Calculated properties

r2SCAN+rVV10 predicts that the (10-1) surface of MoTe16Se7O56 (Cm) has a surface energy per unit area of 0.73 J/m2. r2SCAN+rVV10 predicts that an antifluorite dimagnesium silicide(110) slab has a surface energy per unit area of 0.97 J/m2. r²SCAN predicts that a Cu3OsMg2(10-14) slab (R-3m, No. 166) has a surface energy per unit area of 1.67 J/m2. r2SCAN+rVV10 predicts that an AlTeI(111) slab (P21/c, No. 14) has a surface energy per unit area of 0.23 J/m2. r²SCAN gives a CaGe3O4(30-31) slab (P-62c, No. 190) a surface energy per unit area of 0.56 J/m2. LDA predicts that the (102) surface of FeIn3 (P42/mnm) (no spin) has a surface energy per unit area of 1.31 J/m2. r²SCAN predicts that a Ti4Ca4O11(11-2) slab (P1, No. 1) has a surface energy per unit area of 1.17 J/m2. r2SCAN+rVV10 gives a Zn4TeSe3(11-23) slab (R3m, No. 160) a surface energy per unit area of 0.61 J/m2. r²SCAN gives the (010) surface of Li3CuMg8In4S16 (Cm) a surface energy per unit area of 0.59 J/m2. r²SCAN gives an InNiY(11-21) slab (P-62m, No. 189) (spin polarisation off) a surface energy per unit area of 1.20 J/m2. r²SCAN predicts that the (100) surface of Y6Bi17CrO36 (P1) has a surface energy per unit area of 0.57 J/m2. r²SCAN gives the (110) surface of Ta11PdSi24 (C2) a surface energy per unit area of 1.96 J/m2.